formula, symmetry, theory, remark, result
VMnFeCo, F-43m, SevenNet-l3i5 (machine-learned potential), -, polycrystalline shear modulus in the Voigt-Reuss-Hill approximation 37.37 GPa; VRH Young's modulus 103.5 GPa; elastic stiffness constant C11 161.4 GPa; elastic stiffness constant C12 142.6 GPa; elastic stiffness constant C44 84.65 GPa; Voigt-Reuss-Hill Poisson ratio ν_VRH 0.384
Cr8B3C, P422, SevenNet-l3i5 (machine-learned potential), -, polycrystalline shear modulus in the Voigt-Reuss-Hill approximation 125.0 GPa; VRH Young's modulus 327.4 GPa; highest Γ-point phonon frequency of the simulation cell 618.5 cm-1; mixing enthalpy with respect to I4/mcm Cr2B and I4/mcm Cr2C 8.708 meV/atom; Voigt-Reuss-Hill Poisson ratio ν_VRH 0.310; longitudinal sound velocity v_l (polycrystalline) 8.154 km/s
delafossite CuInO2, -, AM05, -, polycrystalline shear modulus in the Voigt-Reuss-Hill approximation 31.76 GPa; VRH Young's modulus 87.91 GPa; Voigt-Reuss-Hill Poisson ratio ν_VRH 0.384; longitudinal sound velocity v_l (polycrystalline) 5.186 km/s; S-wave velocity of the polycrystalline material 2.250 km/s; θ_D from the mean sound velocity 314.5 K
PbCd2Se3, C2/c, GGA-PBEsol, -, polycrystalline shear modulus in the Voigt-Reuss-Hill approximation 27.77 GPa; VRH Young's modulus 72.64 GPa; Voigt-Reuss-Hill Poisson ratio ν_VRH 0.308; longitudinal sound velocity v_l (polycrystalline) 3.618 km/s; S-wave velocity of the polycrystalline material 1.905 km/s; θ_D from the mean sound velocity 219.3 K
Cs2AgCl, Cmcm, MACE-MPA-0 (machine-learned potential), -, polycrystalline shear modulus in the Voigt-Reuss-Hill approximation 3.37 GPa; VRH Young's modulus 8.77 GPa; Voigt-Reuss-Hill Poisson ratio ν_VRH 0.302; longitudinal sound velocity v_l (polycrystalline) 1.813 km/s; S-wave velocity of the polycrystalline material 0.965 km/s; θ_D from the mean sound velocity 88.99 K
Cs2BiF6, P-3m1, GGA-PBEsol, -, polycrystalline shear modulus in the Voigt-Reuss-Hill approximation 9.36 GPa; VRH Young's modulus 24.45 GPa; elastic stiffness constant C11 35.46 GPa; elastic stiffness constant C12 16.11 GPa; elastic stiffness constant C13 14.97 GPa; elastic stiffness constant C33 27.31 GPa
TaPt, P4/mmm, MACE-MPA-0 (machine-learned potential), -, polycrystalline shear modulus in the Voigt-Reuss-Hill approximation 109.6 GPa; VRH Young's modulus 289.1 GPa; elastic stiffness constant C11 416.0 GPa; elastic stiffness constant C12 182.4 GPa; elastic stiffness constant C13 182.6 GPa; elastic stiffness constant C33 482.0 GPa
BaSrH2Br4, Pm, PET-OMAD-S+D3(BJ) (machine-learned potential), -, polycrystalline shear modulus in the Voigt-Reuss-Hill approximation 10.45 GPa; VRH Young's modulus 27.42 GPa; highest Γ-point phonon frequency of the simulation cell 4074 cm-1; mixing enthalpy with respect to Pm BaHBr2 and Pm SrHBr2 -0.997 meV/atom; Voigt-Reuss-Hill Poisson ratio ν_VRH 0.312; longitudinal sound velocity v_l (polycrystalline) 2.945 km/s
Au6Cu, I4/mmm, EAM (force field), "doubtful: the cells may differ in a second way, such as a distortion that only some of them made, so their differences needn't come from the stated change", polycrystalline shear modulus in the Voigt-Reuss-Hill approximation 30.51 GPa; VRH Young's modulus 85.97 GPa; highest Γ-point phonon frequency of the simulation cell 178.1 cm-1
SnSi2Ge3, Cmc2_1, SevenNet-0 (machine-learned potential), -, polycrystalline shear modulus in the Voigt-Reuss-Hill approximation 21.47 GPa; VRH Young's modulus 57.53 GPa; Voigt-Reuss-Hill Poisson ratio ν_VRH 0.340; empirically estimated Vickers hardness 3.241 GPa; longitudinal sound velocity v_l (polycrystalline) 4.446 km/s; S-wave velocity of the polycrystalline material 2.188 km/s
V2RuSi2, P4/mbm, PET-OMat-S (machine-learned potential), -, polycrystalline shear modulus in the Voigt-Reuss-Hill approximation 84.85 GPa; VRH Young's modulus 220.6 GPa; elastic stiffness constant C11 339.2 GPa; elastic stiffness constant C12 134.8 GPa; elastic stiffness constant C13 164.6 GPa; elastic stiffness constant C33 170.3 GPa
LaScCu4, P6/mmm, PET-OMAD-S (machine-learned potential), doubtful: it relaxed to a cell whose proportions differ from the given one's by over 8%, polycrystalline shear modulus in the Voigt-Reuss-Hill approximation 19.01 GPa; VRH Young's modulus 52.73 GPa; elastic stiffness constant C11 143.0 GPa; elastic stiffness constant C12 83.77 GPa; elastic stiffness constant C13 49.22 GPa; elastic stiffness constant C33 88.23 GPa